- Mo4Sc4B3C3 [P-1]: OFR2 (remark: doubtful: it includes the strain energy of another functional's geometry) formation energy referenced to the C2/m phases of Sc2Mo2C3 and Sc2Mo2B3 9.762 meV/atom